Simulation summary

SevenNet-0 (machine-learned potential) run on NaAgLi₂S₂ (space group P4̄m2) finished: mixing enthalpy with respect to F4̄3m NaLiS and F4̄3m AgLiS = -11.23 meV per atom